Crystal & System & Method & Remark & Distance from the Ag solute to the nearest Ru atom [angstrom] & Distance from the Ag solute to the nearest Si atom [angstrom] & Distance from the Ag solute to the nearest N atom [angstrom] & Bader charge of solute Ag [e] & Hirshfeld-partitioned magnetic moment of solute Ag [μ_B] & Voronoi polyhedral volume of the Ag solute atom [Å³] \\
\hline
Ag at the coincidence interface between Ru(0001) and β-Si3N4(0001) & most stable site, one solute atom per 1.58 nm², matched at 25:3 surface cells, rotated by 30°, Si3N4 strained by 2.6% and 2.6% & DFT (r2SCAN) & an idealized interface, with no sites tried inside the Si3N4 & 2.68 & 2.77 & 2.85 & 0.03 & 0.00 & 15.9 \\